Computed values

DFT (r2SCAN) gives Ga₅PdMg in P4/mmm an intensity reflection coefficient at 450 nm of 76 %, an intensity reflection coefficient at 550 nm of 72 %, an intensity reflection coefficient at 633 nm of 77 % and an intensity reflection coefficient at 650 nm of 77 %.